{"formula": "Cu₂CrSnSe₄", "sg": "I4̄2m", "xc": "r2SCAN", "formation energy per atom [eV per atom]": -0.38}
{"formula": "NbCo", "sg": "Pmma", "xc": "PBEsol", "formation energy per atom [eV per atom]": -0.10}
{"formula": "Pb₂MgSe₃", "sg": "Immm", "xc": "r2SCAN", "formation energy per atom [eV per atom]": -0.89}
{"formula": "niobium disulfide (NbS₂)", "sg": "R3̄m", "xc": "rVV10", "formation energy per atom [eV per atom]": -1.14, "experiment": "NbS2 (phase not stated): formation enthalpy -1.23 eV/atom (298.15 K)"}
{"formula": "LaTaN₂O", "sg": "Fmmm", "case": "Fmmm input geometry", "xc": "RPA@r2SCAN", "formation energy per atom [eV per atom]": -2.06}
{"formula": "Lu₂Ir₅B₄", "sg": "Fmmm", "xc": "r2SCAN+SOC", "formation energy per atom [eV per atom]": -0.77}
{"formula": "ScTi₃Bi₂P₂", "sg": "P3̄m1", "case": "P3m1 chemical order, 2% hetero-pairs", "xc": "r2SCAN", "remark": "doubtful: a label or description may not fit the structure that was computed", "formation energy per atom [eV per atom]": -0.95}
{"formula": "Y₂S₂Te", "sg": "Immm", "xc": "PBEsol", "formation energy per atom [eV per atom]": -1.90}
{"formula": "HfNb₃Pt₄Si₄", "sg": "Pm", "xc": "PBEsol", "formation energy per atom [eV per atom]": -0.93}
{"formula": "HgGe2O5", "sg": "P-1", "xc": "SCAN", "remark": "doubtful: it includes the strain energy of another functional's geometry", "formation energy per atom [eV per atom]": -1.42}
{"formula": "Mn3Al3SiGe2", "sg": "Aem2", "xc": "MACE-MPA-0 (machine-learned potential)", "formation energy per atom [eV per atom]": -0.23}
{"formula": "Co2V2O7", "sg": "C2/c", "xc": "HSE06", "remark": "doubtful: it includes the strain energy of another functional's geometry", "formation energy per atom [eV per atom]": -2.16}
{"formula": "Au₄Ag₃", "sg": "Immm", "xc": "HSE06", "formation energy per atom [eV per atom]": -0.06}
{"formula": "Rh₅PtAl₆", "sg": "Cmmm", "xc": "PBEsol", "formation energy per atom [eV per atom]": -1.06}
{"formula": "InMoW2Se3", "sg": "P21/m", "xc": "PBEsol", "formation energy per atom [eV per atom]": -0.31}
{"formula": "AgGaS2", "sg": "R-3m", "xc": "PET-OMat-S (machine-learned potential)", "formation energy per atom [eV per atom]": -0.33, "experiment": "AgGaS2 (I-42d): formation enthalpy -302.8 kJ/mol (298 K, EMF)"}
{"formula": "Fe₅CoMn₆", "sg": "Immm", "xc": "PET-OMat-S (machine-learned potential)", "formation energy per atom [eV per atom]": 0.00}
{"formula": "La3Ag2NiGa2Sn", "sg": "Imm2", "xc": "LDA", "remark": "doubtful: it includes the strain energy of another functional's geometry", "formation energy per atom [eV per atom]": -0.47}
{"formula": "Ti₂Nb₂C₃", "sg": "C2/m", "xc": "PET-MAD-S 1.6 (machine-learned potential)", "formation energy per atom [eV per atom]": -0.88}
{"formula": "Cs₂TiF₂I₄", "sg": "C2/m", "xc": "PET-MAD-S 1.6 (machine-learned potential)", "formation energy per atom [eV per atom]": -2.18}
{"formula": "Hg₅ZnSe₅Te", "sg": "P3", "xc": "PET-MAD-S 1.6 (machine-learned potential)", "formation energy per atom [eV per atom]": -0.33}
{"formula": "MgMo₅Te₈", "sg": "F4̄3m", "xc": "PBEsol", "formation energy per atom [eV per atom]": 0.13}
{"formula": "Si₂CSn", "sg": "Pmm2", "xc": "PET-OMat-S (machine-learned potential)", "formation energy per atom [eV per atom]": 0.77}
{"formula": "Au₆NiBi", "sg": "P4/mmm", "xc": "OFR2", "formation energy per atom [eV per atom]": 0.11}